According to GGA-PBEsol, Li3TaO4 [C2/m] (+2% biaxial strain in the (001) plane) (remark: doubtful: two programs disagree under PBEsol) has a static relative permittivity of 63.5.
According to GGA-PBEsol, cesium hydrosulfide [P21/m, No. 11] (+1% equibiaxial strain in (010), other strain components zero) has a static relative permittivity of 11.7.